- a-SiO2 with a surface OH coverage of 4.1 per nm², reaction O-[C5H13O2Si]* + Mo(NtBu)2(NMe2)2 → O-Mo(NtBu)2(NMe2)* + [C5H13O2Si]NMe2 (Mo(NtBu)2(NMe2)2 = bis(tert-butylimido)bis(dimethylamido)molybdenum) at a full inhibitor layer of trimethoxy(propyl)silane (bound by Si(nPr)(OMe)3 + H* → SiC5H13O2* + CH4O; 2.8 per nm²), less one molecule per cell,, 1.45 nm² cell: r2SCAN+rVV10 (remark: not checked against measurements; one patch of a glass that a learned potential made; the separated products may be too high; the slab has a lower form) overall reaction energy, separated reactants to separated products 0.66 eV
- second transition state in the aqueous cleavage of the Sn-O bond of Sn(CH3)(OH)2-OSn(OH)2CH3 (a cluster model of a tin-oxo resist) by oxalic acid, 3 further explicit waters, etchant at 1 mol/L, a path on which the metal first binds the new group; at this point: Sn-O forms: B3LYP-D4/C-PCM Sn–O_LG distance (LG: leaving group) 1.966 Å, magnitude of the imaginary wavenumber 60 cm⁻¹, r(Sn–O, forming) 3.179 Å, entering group–reaction centre–leaving group angle 72 °
- orthorhombic LaAl (Cmcm, No. 63), r2SCAN structure, axes c < b < a: r²SCAN G/A (ballistic) across (111) 0.233 ×10¹⁵ S/m²
- hydrogenated amorphous carbon (a-C:H) with 36% H (modelled as C96H54), one HCl molecule, at one cell's lowest site, centred 2.36 Å from the nearest atom of the undisturbed glass, closest contact H to H 2.07 Å: PBE0-D3(BJ) on r2SCAN+rVV10 geometries (remark: not checked against measurements; the glass is a bond-switching model; for the intact gas, which may also react with the glass) ΔE_sol (free gas → dissolved state, negative if exothermic) 0.17 eV